According to AM05, the (110) surface of Mg2Y3In in P4/mmm (8.0 Å film) has a DOS within ~0.2 eV of E_F of 1.117 states/eV per atom. At the r²SCAN+SOC level, La4SnSe3 in I4/mmm shows a DOS within ~0.2 eV of E_F of 0.438 states/eV per atom. According to HSE06, the (101) Ti4CuGa5 surface in P4/m (13.1 Å film) has a DOS within ~0.2 eV of E_F of 0.439 states/eV per atom. According to r2SCAN, Hf2Ir in I4/mmm has a DOS within ~0.2 eV of E_F of 0.538 states/eV per atom and an avg. Fermi velocity v_F of 4.407 10⁵ m/s. According to PBEsol, the (11-20) surface of La4N2O in R-3m (7.2 Å film) has a DOS within ~0.2 eV of E_F of 0.732 states/eV per atom. At the r2SCAN level, the (010) surface of La3Pt4Ge2 in C2/m (4.3 Å film) shows a DOS within ~0.2 eV of E_F of 0.645 states/eV per atom. At the PBEsol level, the (10-10) surface of Rh2Pd7 in P-31m (12.3 Å film) shows a DOS within ~0.2 eV of E_F of 2.082 states/eV per atom. At the HISS level, FeCoZn in I4mm shows a DOS within ~0.2 eV of E_F of 0.205 states/eV per atom and a DOS spin polarization near E_F of -1.32 %. At the v2-sregTM level, the (10-10) Ca3Pt2In3 surface in P-62m (19.1 Å film) (remark: doubtful) shows a DOS within ~0.2 eV of E_F of 0.565 states/eV per atom. According to r2SCAN, the (100) YZrAs surface in P4/nmm (10.2 Å film) has a DOS within ~0.2 eV of E_F of 0.962 states/eV per atom. According to PBEsol, the (110) VTiSi4 surface in F222 (4.0 Å film) has a DOS within ~0.2 eV of E_F of 0.717 states/eV per atom. According to HSE06, the (11-20) Ta2NbWC3 surface in R3m (4.6 Å film) has a DOS within ~0.2 eV of E_F of 0.317 states/eV per atom. According to optPBE-vdW, RhCo2 in P4/nmm has a DOS within ~0.2 eV of E_F of 1.331 states/eV per atom, a DOS spin polarization near E_F of -27.48 % and a largest single-site spin moment (m_max) of 1.629 Bohr magnetons. At the PBEsol level, TiRhZn in P-3m1 shows a DOS within ~0.2 eV of E_F of 0.557 states/eV per atom, a Voigt–Reuss–Hill shear modulus of 46.70 GPa, a Young's modulus (Voigt–Reuss–Hill average) of 128.7 GPa, a C11 of 285.7 GPa, a C12 of 131.9 GPa and a C13 of 111.8 GPa. At the HSE06 level, a (100)-oriented film of RuCoNiAl (about 7 Å thick, with Pt for the outermost Al) shows a DOS within ~0.2 eV of E_F of 0.271 states/eV per atom, a DOS spin polarization near E_F of -21.27 % and a largest single-site spin moment (m_max) of 2.243 Bohr magnetons. At the r²SCAN+D3(BJ) level, a nanosheet of TiSTe in P2/m (4 layers) shows a DOS within ~0.2 eV of E_F of 0.264 states/eV per atom.